First-principles data

Task: estimate the HSE06 result for tetragonal NiAg₂Cu₄ (#107) (remark: doubtful: it includes the strain energy of another functional's geometry).
Answer: E_form 0.09 eV per atom

Q: What does vdW-DF3-opt1 give for a film with its surfaces parallel to the (001) planes of TaNb₁₁ (roughly 15 Å in thickness, outermost Nb sites occupied by W)?
A: The electron work function is 4.31 eV.